Calculated properties

vdW-DF-C09 predicts that Sn2Zn2SeTe3 in P3m1 has a calculated smallest direct gap of 0.715 eV.
HSE12s gives C16H4Cl4N4 in P-1 (at 0.5 GPa) a calculated smallest direct gap of 2.298 eV.
SOGGA11 predicts that Sr₃V₂O₈ (strontium orthovanadate) in C2, No. 5 ((001) biaxial strain, ε = -1.6%) has a calculated smallest direct gap of 3.944 eV. Measurements on unstrained Sr3V2O8 (rhombohedral, R-3m) find an optical gap of 3.85 eV (fundamental absorption boundary, optical absorption).
DFT-HSE06 predicts that cubic perovskite rubidium calcium hydride ((001) biaxial strain, ε = +2.4%) has a calculated smallest direct gap of 4.469 eV, an energy relative to the unstrained cell of 4.078 meV/atom and a mean in-plane stress, positive in tension of 1.302 GPa.
PBE0-1/3+SOC predicts that Ge₄H₁₁NO₂Te in Pmn2₁, No. 31 has a calculated smallest direct gap of 5.123 eV.
r2SCAN+rVV10 predicts that CSe₂ (carbon diselenide) in R-3c, No. 167 has a calculated smallest direct gap of 2.440 eV.
PBE0 gives H₄I₄SeTe₃Zr₄ in R3m, No. 160 a calculated smallest direct gap of 3.102 eV.
DD-r2SCANH gives AuMgRbTe₂ in Cmme, No. 67 a calculated smallest direct gap of 3.549 eV.
HSE06+D3 gives CdCl₆Mg₂ in C2/m, No. 12 a calculated smallest direct gap of 5.757 eV.
DFT-HSE06 predicts that HfZrMo4O16 in Pm (+1.6% biaxial strain in the (001) plane, other dimensions held) has a calculated smallest direct gap of 4.871 eV.
HSE06+D3(BJ) gives Sc2Te3 in Fmm2 a calculated smallest direct gap of 1.700 eV.
PBEsol+D3 predicts that AgAuBa₄O₆ in Cmcm, No. 63 has a calculated smallest direct gap of 1.942 eV.